First-principles data

formula & symmetry & case & functional & remark & result \\
\hline
Ba4Hf2ZrTiO12 & I4mm & -1% uniaxial strain along [100] & PET-OMAD-S (machine-learned potential) & doubtful & energy difference ΔE with respect to the unstrained lattice 1.239 meV/atom; applied uniaxial stress (σ > 0 for tension) -2.838 GPa \\
orthorhombic ordered Si₀.₅Ge₀.₅ & Imm2, no. 44 & - & r²SCAN & - & K0 78 GPa \\
Ba2MgIrO6 & Fm-3m & at 5 GPa & PET-OMat-S (machine-learned potential) & not the ground state & average volume per atom 13.1 Å3/atom \\
triclinic LuAg₂GaO₄ & P1, no. 1 & - & MACE-MPA-0 (machine-learned potential) & - & K0 122 GPa \\